crystal  symmetry  functional  remark  formation energy referenced to the Fm-3m phases of MgS and MgSe [meV per atom]
Mg4Se3S  Pm-3m  WC  doubtful: it includes the strain energy of another functional's geometry  15.59
ordered MgSe0.5S0.5  No. 123  PBEsol+D3(BJ)  doubtful: it includes the strain energy of another functional's geometry  22.25